Computed values

Ag2Se in P-3m1
functional: HSE06 hybrid DFT
theoretical bandgap energy: 0.00 eV
measured: Ag2Se (orthorhombic, P212121): band gap 0.15 eV

rhombohedral Al4C3
functional: mBEEF
theoretical smallest direct gap: 2.500 eV

Y10BC in No. 12
functional: DFT (PBEsol)
heat of formation: -0.04 eV/atom

Cd2BiSbO6 in No. 148
functional: DFT (PBEsol)
heat of formation: -1.31 eV/atom